Computed values

## GaAl₇C₂O₈ (space group Cm)
r2SCAN+D4 results
remark: doubtful: it includes the strain energy of another functional's geometry
formation energy referenced to the Cmc21 phases of Al₄CO₄ and Ga₄CO₄: 1.383 meV atom⁻¹

## Ga₅Al₃C₂O₈ (space group P1)
vdW-DF2 results
formation energy referenced to the Cmc21 phases of Al₄CO₄ and Ga₄CO₄: -7.215 meV atom⁻¹

## AlGa3CO4 (space group Cc)
HSE06 results
remark: doubtful: it includes the strain energy of another functional's geometry
formation energy referenced to the Cmc21 phases of Al₄CO₄ and Ga₄CO₄: 3.358 meV atom⁻¹